Task: estimate the HSE06+D3 result for CdAt2 (R-3m) (1 GPa).
Answer: calculated bandgap energy 2.12 eV